Calculated properties

Q: What does r2SCAN give for a substitutional Dy impurity at the Y site (Dy<sub>Y</sub>) in YZr<sub>11</sub> (space group P6/mmm) (on 1 of 4 sublattice sites)?
A: The N(E) within ~0.4 eV of E<sub>F</sub> is 1.208 states/eV per atom, the spin polarization ratio near the Fermi energy is -3.43 %, the cell spin magnetic moment is 5.11 μ_B and the maximum site-projected spin moment is 5.049 μ_B.

Task: estimate the PBEsol result for a neutral missing Ga atom (V<sub>Ga</sub>) (next to 8 Ga, 2 Hf and 2 Sc) in ScHfGa<sub>6</sub> (space group P4/mmm) (supercell size: 32 atoms) (remark: doubtful).
Answer: N(E) within ~0.4 eV of E<sub>F</sub> 0.326 states/eV per atom

Q: What does PBEsol give for a substitutional Ru impurity at the Mo site (Ru<sub>Mo</sub>) in ZrMo<sub>2</sub>N<sub>3</sub> (space group P6<sub>3</sub>/mcm) (on 1 of 12 sublattice sites)?
A: The N(E) within ~0.4 eV of E<sub>F</sub> is 0.474 states/eV per atom.

Q: What does vdW-DF2 give for Ni substituting for Ga in D03 Fe3Ga (space group Fm-3m) (25% Ni)?
A: The N(E) within ~0.4 eV of E<sub>F</sub> is 1.086 states/eV per atom, the spin polarization ratio near the Fermi energy is -46.86 %, the cell spin magnetic moment is 27.56 μ_B and the maximum site-projected spin moment is 2.401 μ_B.